We ran rev-vdW-DF2//r²SCAN+rVV10 on Al(NMe2)3 adsorbed on hydroxylated anatase TiO2(001), with 4.7 terminal OH per nm² (coverage 0.78 per nm², reacted: AlC6H20N3 (with H2 from the surface, on O)) (remark: not checked against measurements; the real surface's reconstruction is left out; counts from the monomer, though the vapour can be largely dimers; other products may be lower) and found that its reactive adsorption energy from the gas (negative if exothermic) is -3.27 eV. When (1,3-cyclohexadiene)(p-cymene)ruthenium adsorbed on a full inhibitor layer of acetic acid (bound by AcOH + OH* → C2H3O2* + H2O; 3.4 per nm²) on amorphous SiO2 with 4.1 OH/nm² (1.45 nm² surface unit cell) is calculated with transition-state theory on r²SCAN+rVV10 (remark: not checked against measurements; one patch of a glass that a learned potential made; the slab has a lower form; with estimated vibrations), the Arrhenius activation energy of molecular desorption (250 °C) is 0.76 eV, the log10 of the prefactor of molecular desorption in s⁻¹ (250 °C) is 18.9, the log10 of the rate constant of molecular desorption in s⁻¹ (150 °C) is 9.8, the log10 of the rate constant of molecular desorption in s⁻¹ (250 °C) is 11.6 and the log10 of the rate constant of molecular desorption in s⁻¹ (350 °C) is 12.8. We ran r²SCAN-D4//ωB97X-D3(BJ) on gaseous SeO2F2 (name: difluorodioxoselenium) (remark: this method's mean absolute error is over its lab check's limit) and found that its adiabatic electron affinity is 3.02 eV. We ran scalar-relativistic PBE0 on the isolated neutral S–Bi diatomic system (lowest electronic state found, head-on collision, vs. center-of-mass energy) (remark: not checked against measurements; lacks spin-orbit coupling, which matters here) and found that its distance of closest approach (at 1 eV) is 1.839 Å, its distance of closest approach (at 3 eV) is 1.770 Å, its distance of closest approach (at 10 eV) is 1.622 Å, its distance of closest approach (at 30 eV) is 1.411 Å and its distance of closest approach (at 100 eV) is 1.122 Å.